First-principles data

When Ag(P) Σ11 (113)/[11̄0] symmetric tilt grain boundary, fcc Ag host with P at the boundary (solute on the roomiest Ag site, 0.70 nm² of boundary per solute atom) is calculated with r2SCAN (remark: this method missed its lab check), the E_seg relative to a substitutional site in bulk Ag (negative if bound) is 0.12 eV.